{"formula": "rhombohedral La3O4", "sg": "No. 166", "xc": "DFT (r2SCAN)", "volume [Å³ per atom]": 16.9}
{"formula": "trigonal MoFeF6 (11-20) surface", "sg": "No. 164", "xc": "r2SCAN+U", "surface energy [J/m²]": 0.74}
{"formula": "MnTiN2", "sg": "P2/c", "case": "(20-1) surface", "xc": "DFT (r2SCAN)", "E_vac − EF [eV]": 2.71}
{"formula": "monoclinic PtC", "sg": "No. 11", "xc": "r2SCAN+rVV10", "crystallographic density Dx [g/cc]": 14.17, "formation energy with respect to competing phases [meV per atom]": 76, "E_coh per atom [eV/atom]": 6.84, "D(EF) [per eV per atom]": 0.84}
{"formula": "orthorhombic InCu3O3", "sg": "No. 52", "xc": "r2SCAN+rVV10", "magnetic moment [Bohr magnetons per atom]": 0.00}
{"formula": "orthorhombic AlAu3O4", "sg": "No. 65", "xc": "DFT (r2SCAN)", "remark": "with spin-orbit coupling", "formation energy with respect to competing phases [meV per atom]": 112}
{"formula": "trigonal FeOBr", "sg": "No. 156", "xc": "r2SCAN+U+rVV10", "shear modulus [GPa]": 24, "elastic modulus (E) [GPa]": 64}
{"formula": "CuMgMo2N3", "sg": "Pc", "xc": "DFT (r2SCAN)", "enthalpy of formation [eV/atom]": -0.72}
{"formula": "monoclinic GaCuO3", "sg": "No. 14", "xc": "DFT (r2SCAN)", "crystallographic density Dx [g/cc]": 6.32, "formation energy with respect to competing phases [meV per atom]": 48, "E_coh per atom [eV/atom]": 4.36}
{"formula": "rhombohedral Al2CaK4H12", "sg": "No. 166", "xc": "DFT (r2SCAN)", "calculated energy gap [eV]": 3.51}
{"formula": "rhombohedral Mo2O3", "sg": "No. 167", "xc": "spin-polarised G0W0@HSE06 (with PBEsol+U's spin-orbit coupling added)", "conduction-band-edge exchange splitting ΔEex (G₀W₀/HSE06 + SOC) [eV]": 0.00, "fundamental gap from one-shot GW on top of HSE06 including spin–orbit effects [eV]": 2.73, "onset of unoccupied d states measured from EC (G0W0+SOC, HSE06 starting point) [eV]": 0.00}
{"formula": "tetragonal TaInO", "sg": "No. 99", "xc": "PET-MAD, harmonic, on a structure that the potential relaxed and DFT didn't", "frequency of the softest zone-centre optic mode with a machine-learning interatomic potential (negative when imaginary) [cm^-1]": -18, "ω_max(Γ) (MLIP, no LO-TO splitting) [cm^-1]": 577, "minimum phonon frequency over cell-doubling q-points with a machine-learned interatomic potential (negative values denote imaginary frequencies) [cm^-1]": -165, "largest imaginary phonon frequency from a machine-learning potential (given as negative, 0 if none) [cm^-1]": -165, "phonon ω_max (MLIP) [cm^-1]": 604}
{"formula": "rhombohedral HfLiRbTeO6", "sg": "No. 146", "xc": "hybrid DFT (HSE06)", "calculated energy gap [eV]": 4.51}
{"formula": "CrAuAl2", "sg": "Fm-3m", "xc": "DFT (r2SCAN)", "volume [Å³ per atom]": 15.5}
{"formula": "hexagonal TaFe4SrBa3RbO13", "sg": "No. 186", "xc": "DFT (r2SCAN)", "volume [Å³ per atom]": 15.2}
{"formula": "monoclinic Cu9Ge", "sg": "No. 11", "xc": "DFT (r2SCAN)", "enthalpy of formation [eV/atom]": 0.01}